Computed values

Calculations on Ge substituting for Sb in Ti5CuSb3 in P63/mcm (1 in 12) with r²SCAN+SOC yield an electronic density of states near the Fermi level (within about 0.4 eV) of 0.696 states/eV per atom. With PBEsol, we obtain for a (1 0 0)-oriented surface of monoclinic intermetallic Mg₃ZnAl in C2/m, no. 12 (t_film = 10.4 Å) an electronic density of states near the Fermi level (within about 0.2 eV) of 0.329 states/eV per atom.